First-principles data

| Crystal | System | Functional | Remark | Result |
|---|---|---|---|---|
| amorphous InGaZnO_x (In/Ga/Zn molar ratio 1/1/4) | O atom (bonded to 2 Ga and 1 Zn; 1.94 Å from the defect) at an O vacancy (charge +2; the missing O was bonded to 1 In, 1 Ga and 2 Zn; nearest metals Ga at 2.0 Å, Zn at 2.1 Å, Zn at 2.6 Å, In at 2.7 Å and Zn at 3.2 Å) | HSE06 on r2SCAN geometries | such values missed their lab check; a learned potential made the glass; includes a lasting rearrangement of the glass | ¹⁷O quadrupolar coupling constant C_Q 6.55 MHz |
| amorphous InGaZnO_x (In/Ga/Zn molar ratio 2/1/1) | O atom (bonded to 2 Ga and 1 Zn; to 1 In, 2 Ga and 1 Zn without the defect; 3.77 Å from the defect) at interstitial H (charge +1; as a hydroxyl; nearest metals Ga at 2.3 Å, In at 2.4 Å, Ga at 2.5 Å, Ga at 2.8 Å and In at 3.0 Å) | r²SCAN | such values missed their lab check; a learned potential made the glass; the sign means little, as η is near 1 | ¹⁷O quadrupolar coupling constant C_Q 2.97 MHz; EFG asymmetry parameter η 0.98 |
| InGaZnO4 (amorphous, quench rate = 270 K/ps) | O atom (bonded to 3 In and 1 Zn at 1.98 to 2.35 Å), defect-free, quenched sample 2 | LAK on r2SCAN geometries | such values missed their lab check; a learned potential made the glass | ¹⁷O quadrupolar coupling constant C_Q 2.58 MHz |
| amorphous Ga-Zn oxide (Ga:Zn = 1:1) | O atom (bonded to 1 Ga and 2 Zn; 3.21 Å from the defect) at interstitial H (charge -1; as H on metal; nearest metals Zn at 1.7 Å, Zn at 1.9 Å, Ga at 2.4 Å, Ga at 3.2 Å and Zn at 3.3 Å) | r²SCAN | such values missed their lab check; a learned potential made the glass; usually not the lowest form at this charge | ¹⁷O quadrupolar coupling constant C_Q 5.01 MHz; EFG asymmetry parameter η 0.12 |
| amorphous InGaZnO_x (In/Ga/Zn molar ratio 2/1/3) | O atom (bonded to 2 In, 1 Ga and 1 Zn at 2.02 to 2.25 Å), defect-free, quenched sample 2 | r²SCAN | such values missed their lab check; a learned potential made the glass | ¹⁷O quadrupolar coupling constant C_Q -1.88 MHz; EFG asymmetry parameter η 0.18 |
| amorphous In-Ga-Zn oxide (In:Ga:Zn = 1:1:2) | O atom (bonded to 1 In, 1 Ga and 2 Zn at 1.89 to 2.12 Å), defect-free, quenched sample 6 | r²SCAN | such values missed their lab check; a learned potential made the glass; the sign means little, as η is near 1 | ¹⁷O quadrupolar coupling constant C_Q 2.69 MHz; EFG asymmetry parameter η 0.98 |
| amorphous ternary oxide containing indium and gallium in a mole ratio of 1 to 1 | O atom (bonded to 2 In and 1 Ga; 3.34 Å from the defect) at an O vacancy (charge 0; the missing O was bonded to 1 In and 2 Ga; nearest metals Ga at 1.4 Å, Ga at 1.6 Å, In at 2.6 Å, In at 3.8 Å and In at 3.9 Å) | r²SCAN | such values missed their lab check; a learned potential made the glass | ¹⁷O quadrupolar coupling constant C_Q 3.66 MHz; EFG asymmetry parameter η 0.36 |
| amorphous Ga2O3 | O atom (bonded to 3 Ga; 3.86 Å from the defect) at an O vacancy (charge 0; the missing O was bonded to 4 Ga; nearest metals Ga at 1.4 Å, Ga at 2.0 Å, Ga at 2.1 Å, Ga at 2.2 Å and Ga at 3.4 Å) | LAK on r2SCAN geometries | such values missed their lab check; a learned potential made the glass | ¹⁷O quadrupolar coupling constant C_Q 5.03 MHz |